DFT results

At the mTASK level, Al5P2AsSb2 [I-4m2] (remark: doubtful) shows a direction-averaged hole mass mh (harmonic mean) of 0.345 mₑ.
According to r²SCAN, Ag4SiGeS6 [P1] (ε = +2% along [100], all other strain components zero) (remark: doubtful) has a direction-averaged hole mass mh (harmonic mean) of 1.339 mₑ.